First-principles data

When ZrNi15Sb4 (space group P4/mmm) is calculated with r2SCAN meta-GGA, the ρ<sub>calc</sub> is 9.59 g/cc, the formation energy with respect to competing phases is 49 meV per atom, the cohesive energy per atom is 4.44 eV atom⁻¹ and the total DOS at the Fermi energy is 0.76 per eV per atom.